Simulation summary

* TiSi (Pnma, orthorhombic), iodine trapped by the titanium vacancy, I coordination: 6 Si + 4 Ti, off-lattice host Si: r2SCAN vibrational energy ħω of I in the fixed host (lowest of three modes) 19 meV, vibrational energy ħω of I in the fixed host (middle of three modes) 20 meV, vibrational energy ħω of I in the fixed host (highest of three modes) 23 meV